Computed values

* rearranged F-containing amorphous SiO₂ after adsorption of 5.5 HF/nm², removal of one surface atom as SiF4(g), A = 1.45 nm² per surface cell: RPBE//r2SCAN+rVV10 (remark: not checked against measurements; a rebuilt layer, which a real surface needn't reach; an upper bound; one patch of a glass that a learned potential made) lowest removal energy found among the sites, with any ligands supplied by the surface 0.20 eV
* low-density a-InGaZnO₄ model with ρ = 5.24 g·cm⁻³, Ga atom (bonded to 4 O; 3.88 Å from the defect) at interstitial H (charge -1; as H on metal; nearest metals In at 1.7 Å, Ga at 2.7 Å, Zn at 3.0 Å, Zn at 3.3 Å and Ga at 3.5 Å): r²SCAN (remark: such values missed their lab check; a learned potential made the glass; usually not the lowest form at this charge) ⁷¹Ga C_Q -13.9 MHz, EFG tensor asymmetry 0.80